{"compound": "WYB4", "space_group": "P6/mmm", "method": "SCAN", "density of states within about 0.2 eV of the Fermi energy [states/eV per atom]": 0.251}